{"compound": "bond scission in CH3NH* to give CH3* and NH* on the N-terminated ε-TaN(10-11) slab", "method": "RPBE//rev-vdW-DF2", "activation barrier from the adsorbed reactant [eV]": 1.39}
{"compound": "AlH3 on W(110)", "method": "optB88-vdW//rev-vdW-DF2", "remark": "the same calculation in rev-vdW-DF2 missed its lab check", "adsorption energy (negative if bound) [eV]": -3.36, "formation energy (against Al(s) and H2(g)) [eV]": -2.15}